At the PET-OMAD-S (machine-learned potential) level, gallium phosphide (GaP) ((110) plane strained biaxially by +1%) shows a lowest zone-center optical phonon frequency (negative if imaginary) of 338.2 cm-1.

At the PET-OMat-S (machine-learned potential) level, vanadium chromium tantalum carbide (V2CrTa3C6) [C2/m] shows a lowest zone-center optical phonon frequency (negative if imaginary) of 99.07 cm-1.

According to LDA, a sheet of BiSbTe3 (+2% biaxial strain in its plane) has a lowest zone-center optical phonon frequency (negative if imaginary) of 44.48 cm-1.

At the MACE-MPA-0 (machine-learned potential) level, LaYGa2O6 [Fm-3m] shows a lowest zone-center optical phonon frequency (negative if imaginary) of -274.5 cm-1.